Simulation summary

Pd$_6$AgAu in #12 was studied in r2SCAN, where its atomic volume equals 15.5 Å³ per atom. Within r2SCAN, La$_2$Ni$_{15}$In$_2$ in #166 is found to have an atomic volume of 13.7 Å³ per atom. BaCa$_2$MgCu in #123 was studied in r2SCAN, where its atomic volume equals 34.3 Å³ per atom. Within r2SCAN, NiPdZn2 in P4/mmm is found to have an atomic volume of 12.8 Å³ per atom. Rb$_2$PbPu$_3$O$_{12}$ in #2 was studied in r²SCAN+U, where its atomic volume equals 16.9 Å³ per atom. Within r²SCAN+rVV10, Na$_2$MgGeBr$_6$ in #146 is found to have an atomic volume of 27.6 Å³ per atom. Within r2SCAN, Y$_5$In$_2$As in #140 is found to have an atomic volume of 27.2 Å³ per atom. Ca$_3$PdN in #221 was studied in r2SCAN, where its atomic volume equals 21.8 Å³ per atom.